First-principles data

Within LAK on r2SCAN geometries, an O atom (bonded to 2 In and 1 Ga; 2.98 Å from the defect) at an O vacancy (charge +2; the missing O was bonded to 3 In; nearest metals In at 2.4 Å, In at 2.6 Å, In at 2.8 Å, In at 2.8 Å and Ga at 2.9 Å) in amorphous In-Ga oxide (In:Ga = 3:1) (remark: such values missed their lab check; a learned potential made the glass) is found to have a ¹⁷O QCC (C_Q) of 4.00 MHz. Within transition-state theory on rev-vdW-DF2//r2SCAN+rVV10, the ligand transfer F* + AlCl2(CH3) → Cl* + AlFCl(CH3), which hands Cl to a top Al atom (originally bonded to 2 O and 2 F) on fluorinated alpha-Al$_{2}$O$_{3}$(0001), 10.2 F/nm² (1.37 nm² supercell) (remark: r2SCAN+rVV10 missed its lab check on barriers; a higher saddle may lie on the way; a lower path may exist; the products lie above the transition state; the starting site has a lower form) is found to have a log10 of the rate constant (s⁻¹) from the adsorbed state at 150 °C of 5.3, a log10 of the rate constant (s⁻¹) from the adsorbed state at 250 °C of 6.7 and a log10 of the rate constant (s⁻¹) from the adsorbed state at 350 °C of 7.7. An O atom (neighbours Ga at 1.87 Å (which has 4 O), Zn at 1.96 Å (4 O), Zn at 2.02 Å (3 O), Zn at 2.26 Å (4 O); 2.62 Å from the defect) at an O vacancy (charge 0; the missing O was bonded to 1 Ga and 2 Zn; nearest metals Ga at 1.5 Å, Zn at 1.5 Å, Zn at 1.8 Å, Ga at 3.1 Å and Zn at 3.2 Å) in amorphous Ga-Zn-O with Ga:Zn = 1:5 was studied in DFT (r2SCAN) (remark: such values missed their lab check; a learned potential made the glass), where its ¹⁷O QCC (C_Q) equals 3.26 MHz and its electric field gradient asymmetry parameter equals 0.20. adsorbed CuI splitting into Cu* and I* on the Al-terminated θ-CuAl$_{2}$ (001) facet precovered with 6.2 C$_{2}$H$_{5}$ per nm² (supercell area of 1.46 nm²) was studied in optB88-vdW//rev-vdW-DF2 (remark: the same calculation in rev-vdW-DF2 missed its lab check on clean surfaces' barriers; the surface itself rearranges; the layer rearranges into a lower form than its reference; an adsorbed atom has sunk below the surface; the layer has a lower arrangement that the search missed; the barrier may be too high, as the path starts above the reactants' lowest state; the saddle has no imaginary mode on a rigid slab), where its E$_{a}$,rev (from separately adsorbed products) equals 0.80 eV. Within rev-vdW-DF2, CH$_{3}$NH$_{2}$(ads) → CH$_{2}$NH$_{2}$(ads) + H(ads) on Al-terminated NiAl(100) (remark: not checked against measurements) is found to have a Δ$_{r}$E for separately adsorbed species of -0.57 eV. A Hf atom (in C4H13HfN2O; bonded to 2 N and O, and to 2 O of the surface) of the adsorbed product of the step O-Hf(NMe2)3* + H2O → O-Hf(NMe2)2(OH)* + HNMe2 (earlier: Hf(NMe2)4 binds at O-H and loses NMe2 as HNMe2) on hydroxylated monoclinic ZrO2(-111), with 4.5 bridging OH per nm² (coverage 0.75 per nm²) was studied in PBEsol ΔSCF on r2SCAN+rVV10 geometries (remark: not checked against measurements; the product may have lower forms; less sure for a transition metal in a compound), where its XPS chemical shift of Hf 4f7/2 with respect to Hf bonded to 4 N in TDMAHf vapor equals 0.15 eV. Within DD-RSH-CAM, a substitutional Gd impurity at the Be site (GdBe) in α-BeO (remark: the host's gap may be too wide; the carriers may be the host's own; this method missed its lab check; 4f levels left out) is found to have a (+/0) donor level above the valence band of 9.05 eV and a (+/0) donor level below the conduction band of 2.62 eV. SiCl$_{3}$CH$_{3}$* dissociation to SiCl$_{2}$CH$_{3}$* + Cl* on the CoSi$_{2}$(110) surface exposing both Co and Si was studied in harmonic transition-state theory on optB88-vdW//rev-vdW-DF2 (remark: the same calculation in rev-vdW-DF2 missed its lab check on barriers), where its log₁₀ of the forward rate constant k$_{f}$ (s⁻¹) at 200 °C equals 4.8, its log₁₀ of the forward rate constant k$_{f}$ (s⁻¹) at 300 °C equals 6.0, its log₁₀ of the forward rate constant k$_{f}$ (s⁻¹) at 400 °C equals 6.9, its log₁₀(k_−1/s⁻¹), reverse step, per site with θ = 1 for each reacting adsorbate, T = 300 °C equals 0.4 and its log10 of the reactive uptake coefficient per gas-surface collision at T = 300 °C equals -5.4. Within RPBE on r2SCAN+rVV10 geometries, a shorted capacitor of tetragonal (P4mm) PbZr0.5Ti0.5O3 (001) between TiC(001) electrodes (17 cation planes thick, ending in (Zr,Ti)O2, ordered alloy, rock-salt TiC strained to fit the film, abrupt single-domain model) (remark: not checked against measurements; the electrode is strained by up to 7.7%; carriers spilled into the film in r2SCAN+rVV10, so barriers and fields reflect a pinned band edge, not the interface) is found to have an out-of-plane electric field E$_{z}$ inside the film (negative if antiparallel to P) of -3.4 MV/cm. Within hybrid DFT (HSE06), the Si–N complex (SiGa–NAs) in ZB GaAs (charge 0, spin 1/2, about Cs symmetry, nucleus: N with 1 Si at 1.83 Å and 3 Ga at 2.14 to 2.16 Å, part of the defect, 1.83 Å from the atom with the most spin) (remark: this charge is never the stable one; probably depends on the cell's size) is found to have a p-projected spin magnetization within the atom's PAW sphere of -0.006 electrons. Within DFT (r2SCAN), substitutional hydrogen on an oxygen site, H_O, in amorphous indium hafnium zinc oxide (In:Hf:Zn = 3:1:2) (remark: a learned potential made the glass; not checked against measurements; leaves out levels buried in the valence band; some of its traps are shallow in r2SCAN, and may ionise in a larger cell) is found to have a site-to-site standard deviation of the filled Kohn-Sham defect level, q = -1 of 0.35 eV. Within hybrid DFT (HSE06), Pb on Ge's site in Ge4Se3S (P-1) (an ordered alloy, on the 2i site with 1 S + 2 Se neighbours at a mean 2.53 Å) is found to have a sole stable charge state of 0.00 e. The band of the scissor of NH2 bonded to Hf (one mode per cell) at the reacting site after the step O-HfI3* + NH3 → O-HfI2(NH2)* + HI (earlier: HfI4 binds at O-H and loses I as HI) on α-cristobalite SiO2(101) with 4.9 single silanols per nm² (1.6 nm² cell) was studied in r2SCAN+rVV10 (remark: such values missed their lab check in r2SCAN+rVV10; the product may have lower forms), where its harmonic normal-mode frequency equals 1532 cm-1 and its harmonic wavenumber after deuteration (H → D) equals 1139 cm-1. Within DFT (r2SCAN), Pca2₁ ZrO$_{2}$ with 6.25% Sn on the cation sites (0% biaxially strained (001) film, disorder represented by a single Zr$_{30}$Sn$_{2}$O$_{64}$ SQS, concerted polarization flip, polar and spacer layers exchanging roles) (remark: not checked against measurements) is found to have an activation barrier for ferroelectric switching of 36.8 meV per formula unit, an E$_{reversed}$ − E$_{initial}$ (dopants fixed in place) of 0.0 meV per formula unit and a P$_{sp}$ (half the switching charge along c) of 48.3 μC/cm². Within LC-ωPBE-D3(BJ)/SMD//B3LYP-D4 with no outer waters, the aqueous conversion of [Ce(C2O4)2(OH)(H2O)2]²⁻ (distorted capped trigonal prismatic, doublet, ligand bound by 4 carboxyl O) to [Ce(C2O4)2(OH)(H2O)]²⁻ (trigonal prismatic, doublet, ligand bound by 4 carboxyl O) (balanced by liquid water; ligand, in any protonation state: oxalate) (remark: not checked against measurements) is found to have a standard Gibbs free energy change at 25 °C of -12.3 kJ/mol. Within ωB97X-D3(BJ), gaseous BCl2(hmds) (name: (bis(trimethylsilyl)amino)dichloroborane) is found to have a charge on the B atom from Hirshfeld population analysis (HPA) of 0.18 e, a Hirshfeld (stockholder) charge of each Cl atom of -0.07 e and a ligand charge (Hirshfeld), bis(trimethylsilyl)amide of -0.04 e.